- Al₃O₃N (amorphous), reaction Al-O + H2 → Al-H + H-O of one molecule with one Al-O bond, at one 1.78 Å bond picked for a low product, with the attacked Al bonded to 4 O and 1 N, and the leaving O to 3 Al at angles of 131° and 134° to the bond: transition-state theory on r²SCAN+rVV10 (remark: not checked against measurements; a learned potential made the glass; other bonds change too; may be several orders of magnitude too high; the search is unsure in glasses with a metal; rough, as the saddle's unstable mode wasn't resolved; the attacked bond doesn't fully break; no tunnelling or back reaction) base-10 logarithm of the unimolecular rate constant in s⁻¹ for reaction of the pre-reactive complex at 25 °C -3.9, log10 per-bond rate (s⁻¹, equilibrated with 1 bar of gas, 25 °C) -24.4
- 3-atom bismuth cluster on the bare (110) surface of rutile TiO₂, prior to any reaction with the substrate: rev-vdW-DF2 (remark: the same calculation in r2SCAN+rVV10 missed its lab check; depends on the slab's thickness) flat-lying to heaped or upright conversion energy 1.08 eV